Calculated properties

When Sc$_2$ZrN$_3$ [Immm] is calculated with DFT (r2SCAN), the Bader partial charge averaged over Sc sites is 1.81 e, the Bader partial charge averaged over Zr sites is 2.15 e and the Bader partial charge averaged over N sites is -1.93 e. When ErCuGe [P6$_3$mc] is calculated with DFT (r2SCAN), the magnitude of C$_Q$(Ge) is 19.3 MHz and the frequency of the uppermost Ge NQR line is 3.22 MHz.